lutetium(III) sulfide (Lu₂S₃) (space group No. 166) was studied in MS1, where its mean electron mass equals 0.61 electron masses.

In the lab, BaO (phase not stated) at ambient pressure shows an electron mass of 0.86 m_e (500 to 700 K, polaron, Hall mobility). Within hybrid DFT (HSE06), NiAs-type BaO (space group P63/mmc) (at 8 GPa) is found to have a mean electron mass of 0.50 electron masses.

Within vdW-DF-cx, Ba₂SnSe₂S₂ (space group No. 11) is found to have a mean electron mass of 0.37 electron masses.

Within DFT (PBEsol), Pb2CdSnS4 (space group R3m) (on the lattice of Pb2CdSnSe4) (remark: doubtful) is found to have a mean electron mass of 0.33 electron masses.